MgZnO2 [C2/m], -2% uniaxial strain along [010] by r2SCAN => lattice parameter a 9.976 Å, b-axis lattice constant 2.938 Å, cell parameter along the c axis 5.216 Å, theoretical density 5.364 g cm⁻³, nearest-neighbor distance averaged over all atoms 2.096 Å, shortest Mg nearest-neighbour distance 2.081 Å